Compound	Symmetry	Functional	Rate of change of the band gap with pressure [meV/GPa]	Theoretical band-gap deformation potential dE_g/d ln V [eV]	Theoretical dE_g^dir/d ln V [eV]	Inverse volume compressibility [GPa]
C₂₄H₄₀O₂	P1̄	r²SCAN+rVV10	3.0	-0.04	-0.04	11.7